Calculated properties

Q: What does r2SCAN+rVV10 give for RuCpEt(CO)2 adsorbed on Ru(0001), with a full layer of H in fcc hollows (associative (non-dissociative) adsorption at 0.99 nm⁻²)?
A: The net Bader charge of the adsorbate is -0.01 e and the ΔWF on adsorption is -0.20 eV.

Q: What does rev-vdW-DF2 give for Mo(cyclo[CCHCHCHCH])CpCl2 adsorbed on Mo(110) (remark: some starts fell apart, so it may be short-lived)?
A: The net Bader charge of the adsorbate is -2.33 e, the adsorption-induced work function change at a coverage of one adsorbate per 1.75 nm² is -0.65 eV and the maximum harmonic vibrational wavenumber of the adsorbate is 3121 cm-1.